## monoclinic PbHgSSe [P2/m, no. 10]
HSE06 results
volume: 36 Å³/atom